First-principles data

| crystal | space group | system | theory | remark | result |
|---|---|---|---|---|---|
| HfO2 | Pca21 | interstitial Co | r²SCAN | this charge state isn't settled | Q$_{Bader}$(Co), q = +5 1.55 e; Q$_{Bader}$(Co), q = +4 1.51 e; Q$_{Bader}$(Co), q = +2 1.07 e |
| Al$_7$GaN$_8$ | Cm, #8 | Co substitutional on Ga, alloy with ordered site occupancies | r²SCAN | - | Q$_{Bader}$(Co), q = +2 1.32 e; Q$_{Bader}$(Co), q = 0 1.34 e; Q$_{Bader}$(Co), q = -1 1.07 e |